Computed values

- CrRh<sub>6</sub>Ir<sub>2</sub> (space group C2/m, No. 12): r²SCAN density of states at the Fermi level with spin-orbit coupling 1.08 per eV per atom, spin-orbit-corrected cohesive energy E<sub>coh</sub> 5.38 eV per atom
- UBr4F (space group I4/m): r2SCAN+rVV10 electron density-of-states effective mass 17 mₑ, effective DOS N<sub>c</sub> (T = 300 K) 1.7e+21 cm^-3, splitting between the lowest CB and the next like-spin CB 0.04 eV, density of states effective mass of holes 32 mₑ, N<sub>V</sub> (300 K) 4.6e+21 cm^-3, splitting between the top valence band and the next same-spin band 0.17 eV
- Bi2Te3 (space group R3m): HSE06 + SOC electron band mass 0.25 mₑ; vs experiment: Bi2Te3 (tetradymite, R-3m): electron mass 0.58 m_e (density-of-states)
- YbCdPb (space group P-62m, No. 189): r²SCAN lead 6s occupation number per atom 1.5, mean energy of the filled lead 6s states measured from the Fermi level -9.28 eV, lead 6p occupation number per atom 3.4, mean energy of the filled lead 6p states measured from the Fermi level -2.55 eV